Calculated properties

With r2SCAN meta-GGA, we obtain for monoclinic Al2TaNbO8 (space group #5) a me* of 3.49 m₀.